thermal ALD of MoSi2 on Si-terminated hexagonal MoSi2(10-11) from MoH2Cp2, then SiH3CH3, doses: 10 Pa for 2 s then 100 Pa for 10 s, with 5 s purges by a mean-field microkinetic model on r²SCAN+rVV10//rev-vdW-DF2 (worse than guessing on published processes) (remark: this model missed its lab check; growth from the precursor alone may be false; the model has no sink for the precursor's carbon, so any that stays limits growth; saturation is unsure, as dense layers rebuild the surface; no growth of MoSi2, with solid C favoured; that may be false, as this functional puts deposition too far uphill) -> net growth per cycle (GPC) of Mo at 200 °C 0.00 atoms/nm², net growth per cycle (GPC) of Si at 200 °C 0.00 atoms/nm², net growth per cycle (GPC) of Mo at 300 °C 0.00 atoms/nm², net growth per cycle (GPC) of Si at 300 °C 0.012 atoms/nm²